DFT results

Zr8In2C3N3 (P-3m1), Vac_N (q = 0) (site 2 of 2), periodic cell with 48 atoms by DFT-r2SCAN => near-Fermi-level density of states (DOS, window half-width ≈ 0.4 eV) 0.314 states/eV per atom
AgP2BiSe6 (R-3), two-dimensional structure, 1 monolayer by rev-vdW-DF2 => hole effective mass (harmonic mean over directions) 0.945 m₀
RuNiCuAl2 (I4mm), (110) surface, 4.2 Å film by AM05 => theoretical band-gap energy 0.0 eV
rock-salt HfN (Fm-3m), Pt substituting for Hf, 1 in 16 by DFT-r2SCAN (remark: doubtful) => substitution energy E_sub 4.8 eV
Zr8NO2, (10-10) slab, approximately 12 Å thick, indexed in the ordered unit cell, with S on the outermost O sites by HSEsol => vacuum work function 3.3 eV
Ca2RuSi2 (C2/m) by DFT-r2SCAN => shortest interatomic contact 2.363 Å
barium iron tantalate (P4/mmm), O_i (q = 0), periodic cell with 30 atoms by DFT-r2SCAN (remark: not the ground state) => maximum change in position of a host atom 0.701 Å
YRhGe (Pnma), (110) surface, 5.4 Å film by DFT-PBEsol => vacuum work function 3.6 eV